r2SCAN + transition-state theory with r2SCAN vibrations run on pentatungsten trisilicide [I4/mcm], W excess of 0.2 at.% (remark: this method missed its lab check on diffusion in compounds; leaves out a mechanism that could be faster; a lower path may exist) finished: Arrhenius activation energy at 300 °C of the net-transport (not tracer) diffusivity of W (in the basal plane) = 5.21 eV, log10 of the net-transport (not tracer) diffusivity of W in cm²/s at 100 °C (in the basal plane) = -69.9, log10 of the net-transport (not tracer) diffusivity of W in cm²/s at 300 °C (in the basal plane) = -45.4, log10 of the net-transport (not tracer) diffusivity of W in cm²/s at 400 °C (in the basal plane) = -38.6, prefactor of the net-transport (not tracer) diffusivity of W (in the basal plane) = 3 cm²/s, activation volume of the net-transport (not tracer) diffusivity of W (in the basal plane) = 1.37 atomic volumes